At the DFT-PBEsol level, Pd₅InSb (#123) (remark: without LO-TO splitting) shows a highest-frequency Γ mode without LO–TO splitting of 220 cm-1. According to DFT-r2SCAN, zinc-blende BeSe (F-43m) (+1% biaxial strain in the (001) plane, other dimensions held) has a calculated lowest direct band-gap energy E_dir of 4.844 eV. In the lab, unstrained BeSe (zincblende, F-43m) shows a smallest direct gap of 5.5 eV (direct gap at zone centre). According to MACE-MPA-0+D3(BJ) (machine-learned potential), Cu₂In₂SeSTe₂ (#5) (remark: without LO-TO splitting) has a highest-frequency Γ mode without LO–TO splitting of 280 cm-1. According to DFT-r2SCAN, ordered Sn₀.₂Si₀.₂Ge₀.₆ (#12) has a formation enthalpy of 0.05 eV/atom.